Simulation summary

Crystal, Space group, System, Functional, Calculated widest gap near the Fermi level [eV], Calculated gap between filled and empty levels [eV]
ScInN2, P2/m, "O incorporated on the N sublattice (site 4 of 4), 1 in 12", LDA, 1.377, 0.000
In3Ga2P4As, Cm, "neutral As on the P site (site 3 of 4), 30-atom cell", HSE06@PBE, 1.144, 1.144